When the (100) surface of BaMnFeP2 [I-4m2] (7.6 Å film) is calculated with DFT (PBEsol), the magnetic moment is 0.6 μB/atom.

We ran DFT (PBEsol) on the (100) surface of TbZrSb [I4/mmm] (4.2 Å film) and found that its magnetic moment is 2.2 μB/atom.